Computed values

crystal & system & functional & remark & result \\
\hline
an O vacancy with added H near the interface of amorphous HfO2 on amorphous In2O3 & 5.4 Å into the amorphous HfO2 from interface 1 & r2SCAN meta-GGA & one site in one model; a nearby site is lower; a lower state of another sort isn't counted; a lower structure may be missing; the passivant doesn't stay bonded at the defect; binding against interstitial H probably comes from the glass's unlike sites, not an attraction; includes a wider rearrangement of the stack; not checked against measurements & energy to release H to an interstitial site 5.4 Å into amorphous HfO$_{2}$, Fermi level at mid-gap of amorphous In$_{2}$O$_{3}$ 1.35 eV \\
an O dangling bond (backed by three Hf) with added H near the interface of amorphous HfO2 on monolayer MoS2 & 2.0 Å into the amorphous HfO2 from interface 1 & r2SCAN+rVV10 & one site in one model; the carrier is trapped on other atoms nearby; a lower structure may be missing; not checked against measurements & binding energy (positive if bound) relative to interstitial H 5.4 Å into the amorphous HfO2 (Fermi level at the VBM of monolayer MoS2) 0.03 eV \\